Q: What does vdW-DF-C09 give for N_As in ordered GaP0.25As0.5Sb0.25 (#115) (1 in 8) (remark: doubtful: it includes the strain energy of another functional's geometry)?
A: The substitution energy is 0.59 eV.

Task: estimate the HSE06+D3(BJ) result for Pt3TeS3Se2 (P3m1).
Answer: density of states within about 0.4 eV of the Fermi level 0.109 states/eV per atom

Q: What does r²SCAN+rVV10 give for Fe_Rh in Ir1 Rh1 Y2 (#123) (1 in 8)?
A: The density of states within about 0.4 eV of the Fermi level is 0.438 states/eV per atom, the spin polarisation near the Fermi level is -4.92 %, the net spin moment of the cell is 3.199 μB and the largest spin moment on one atom is 3.108 μB.

Task: estimate the HSE06 result for neutral Si_Se in a sheet of Se1 Si2 (24-atom cell).
Answer: ionization potential 5.42 eV

Task: estimate the PBEsol result for N_C (next to 3 Hf and 3 V) in C3 Hf2 V1 (#164) (1 in 12).
Answer: density of states within about 0.4 eV of the Fermi level 0.340 states/eV per atom

Task: estimate the r2SCAN result for the rocksalt NaCl (001) surface (8.4 Å film).
Answer: distance between the film's outermost nuclei 5.660 Å

Task: estimate the r2SCAN result for Cu11 In9 (#10).
Answer: density of states within about 0.4 eV of the Fermi level 0.243 states/eV per atom

Q: What does r²SCAN+SOC give for the (110) surface of Ag2CuIn4 (C2/m) (4.1 Å film) (remark: doubtful: it includes the strain energy of another functional's geometry)?
A: The surface energy is 0.76 J/m².

Task: estimate the r2SCAN result for the Pt3 Ru2 (10-11) surface (#166) (7.0 Å film).
Answer: surface energy 2.40 J/m²

Task: estimate the PBEsol result for ordered Cu2Mo1.5W0.5O7 (#1) (remark: doubtful: the cell isn't fully relaxed).
Answer: longitudinal speed of sound in a polycrystal 3.845 km/s, transverse speed of sound in a polycrystal 1.808 km/s and elastic Debye temperature 263.3 K

Task: estimate the PBEsol result for Be1 Cd1 S4 Zn2 (#8).
Answer: energy of formation -0.79 eV per atom

Q: What does TASK give for Cl4 Er1 Na1 (#13)?
A: The largest spin moment on one atom is 2.882 μB.

Q: What does r2SCAN give for neutral Mo_Zr (site 1 of 2) in C4 Mo1 Ta1 Zr2 (#1) (32-atom cell)?
A: The density of states within about 0.4 eV of the Fermi level is 0.315 states/eV per atom.

Task: estimate the M05-2X result for Ge_Al in Al2 Bi2 O7 Sr1 (#155) (1 in 8).
Answer: calculated widest gap near the Fermi level 4.485 eV, net spin moment of the cell 1 μB and largest spin moment on one atom 0.091 μB

Q: What does MACE-MPA-0 (machine-learned potential) give for ordered ScTa0.5Nb0.5O4 (#71)?
A: The shear modulus (Hill average) is 86.31 GPa, the Young's modulus (Hill average) is 223.2 GPa, the highest zone-centre vibration of the computed cell is 762.6 cm⁻¹, the Poisson's ratio (Hill average) is 0.293, the longitudinal speed of sound in a polycrystal is 7.282 km/s and the transverse speed of sound in a polycrystal is 3.939 km/s.

Task: estimate the r2SCAN result for neutral v_Si in Si1 Y3 (#62) (32-atom cell).
Answer: density of states within about 0.4 eV of the Fermi level 1.123 states/eV per atom

Q: What does HSE12s give for Cu2 Nb1 (#139)?
A: The calculated band gap is 0.00 eV.

Task: estimate the r2SCAN result for neutral H_i in Al4 Ir3 Pt1 (#123) (32-atom cell).
Answer: density of states within about 0.4 eV of the Fermi level 0.187 states/eV per atom

Task: estimate the BEEF-vdW result for the (100) surface of La3Cu (Imm2) (7.2 Å film).
Answer: density of states within about 0.2 eV of the Fermi level 1.376 states/eV per atom

Q: What does rev-vdW-DF2 give for Mo2Sn2SeS7 (Pm)?
A: The volume is 21.0 Å³ per atom.

Q: What does HSE06 give for C_O (5-fold site) in Cu2 Mg1 O3 (#59) (16.7% C)?
A: The density of states within about 0.4 eV of the Fermi level is 0.206 states/eV per atom.

Task: estimate the N12 result for the Ag8 Rh1 (001) surface (#139) (6.1 Å film) (remark: doubtful: it includes the strain energy of another functional's geometry).
Answer: surface energy 1.09 J/m²

Task: estimate the PBEsol result for the Al1 Cu2 (001) surface (#141) (11.1 Å film).
Answer: surface energy 1.62 J/m²

Q: What does HSE06 give for Sn substituting for In (site 4 of 6) in In6AlSb7 (Cm) (1 in 18)?
A: The calculated widest gap near the Fermi level is 0.237 eV and the calculated gap between filled and empty levels is 0.000 eV.

Task: estimate the HSE06 result for PtS (P42/mmc).
Answer: calculated widest gap near the Fermi level 1.631 eV and calculated gap between filled and empty levels 1.631 eV
Measurements on it find a band gap of 0.64 eV (thermal gap).

Task: estimate the r2SCAN result for a (010) surface slab of Ag1 Pt1 Y1 (about 14 Å thick (on the ordered crystal's own axes), with Nd for the outermost Y) (remark: doubtful: the cell isn't fully relaxed).
Answer: density of states within about 0.2 eV of the Fermi level 1.026 states/eV per atom, spin polarisation near the Fermi level 55.43 % and largest spin moment on one atom 3.343 μB

Task: estimate the r2SCAN result for a (100) surface slab of Hf1 Rh1 Si1 (about 13 Å thick, with Nb for the outermost Hf).
Answer: density of states within about 0.2 eV of the Fermi level 0.516 states/eV per atom, spin polarisation near the Fermi level 14.62 % and largest spin moment on one atom 0.558 μB

Task: estimate the r2SCAN result for neutral v_Ag in Ag1 In1 Zr6 (#200) (32-atom cell, from the pure elements).
Answer: defect formation energy 3.10 eV

Q: What does HSE12s give for the C1 Co1 Zr1 (10-10) surface (#189) (5.1 Å film) (remark: doubtful: it includes the strain energy of another functional's geometry)?
A: The surface energy is 2.16 J/m².

Q: What does HSEsol+SOC give for the (110) surface of CaCuAs (I41md) (7.2 Å film)?
A: The calculated band gap is 0.93 eV.

Task: estimate the PBEsol result for NaCl-type MgTe (remark: doubtful).
Answer: hole mass (harmonic mean over directions) 0.428 m_e

Q: What does r2SCAN give for the Ag1 Ir3 Sc4 (11-20) surface (#166) (6.8 Å film)?
A: The mean distance to the nearest neighbour is 2.708 Å, the distance between the film's outermost nuclei is 4.793 Å and the shortest distance between two atoms is 2.610 Å.